Simulation summary

Compound, Symmetry, Functional, "Resistivity times mean free path, ρλ (along c) [10⁻¹⁶ Ω m²]"
tetragonal Ag3 Sc2 Zr1, No. 123, DFT-r2SCAN, 12.20